Calculated properties

* hydrogen interstitial defect in amorphous In-Si-Zn oxide of metal composition In:Si:Zn = 3:1:2, mean over samples, Fermi level at the conduction band minimum, against ½H2: HSE06 (remark: a learned potential made the glass; not checked against measurements) E_f at the most stable site (q = +1) -0.99 eV, E_form at the most stable site (q = -1, hydride only for q = -1) 0.48 eV
* missing oxygen atom in amorphous In-Zn oxide with an In-to-Zn atomic ratio of 1:1, 162-atom model no. 3, EF = E_CBM, chemical potential from ½O2: HSE06 (remark: a learned potential made the glass; not checked against measurements) E_f at the most stable site (q = 0) 2.26 eV
* interstitial H in amorphous In-Ti-O with an In/Ti atomic ratio of 5/1, 155-atom model no. 4, EF = E_CBM, chemical potential from ½H2: HISS (remark: a learned potential made the glass; not checked against measurements; includes a lasting rearrangement of the glass) energy of formation at the most favourable site as a hydroxyl group with two neighbouring trapped electrons (charge -1) 0.21 eV
* interstitial H in amorphous In-Ga-Sn oxide (In:Ga:Sn = 4:1:1), 155-atom sample no. 5, Fermi level at the conduction band minimum, against ½H2: HSE06 (remark: a learned potential made the glass; not checked against measurements; includes a lasting rearrangement of the glass) energy of formation at the most favourable site as a hydroxyl group with two neighbouring trapped electrons (charge -1) 0.67 eV